{"formula": "LiCa3SbO6", "sg": "R-3c, No. 167", "xc": "r²SCAN", "energy separation ΔE to the next valence band [eV]": 0.00}
{"formula": "SrCa2Te3", "sg": "Immm, No. 71", "xc": "r²SCAN+rVV10", "energy separation ΔE to the next valence band [eV]": 0.00}
{"formula": "Na3LiZn2H8", "sg": "P-3m1, No. 164", "xc": "r²SCAN", "energy separation ΔE to the next valence band [eV]": 0.00}
{"formula": "K2Zn3(SeO3)4", "sg": "C2/c, No. 15", "xc": "r²SCAN", "energy separation ΔE to the next valence band [eV]": 0.00}
{"formula": "Rb2PdO2", "sg": "Immm, No. 71", "xc": "r²SCAN", "energy separation ΔE to the next valence band [eV]": 0.77}
{"formula": "CdZnF4", "sg": "I41/a, No. 88", "xc": "r²SCAN", "energy separation ΔE to the next valence band [eV]": 0.00}
{"formula": "Sr2Cu2ZrSe5", "sg": "C2/m, No. 12", "xc": "r²SCAN", "energy separation ΔE to the next valence band [eV]": 0.00}
{"formula": "MoO2(TeO3)", "sg": "Cc, No. 9", "xc": "r²SCAN", "energy separation ΔE to the next valence band [eV]": 0.07}
{"formula": "Cs2OsO2Br4", "sg": "I4/mmm, No. 139", "xc": "r²SCAN+rVV10", "energy separation ΔE to the next valence band [eV]": 0.86}
{"formula": "RbYP4O12", "sg": "P21/c, No. 14", "xc": "r²SCAN", "energy separation ΔE to the next valence band [eV]": 0.00}
{"formula": "LiAgAt2", "sg": "P3m1, No. 156", "xc": "r²SCAN+rVV10", "energy separation ΔE to the next valence band [eV]": 0.00}
{"formula": "WO3", "sg": "Cmcm", "xc": "r²SCAN", "energy separation ΔE to the next valence band [eV]": 0.00}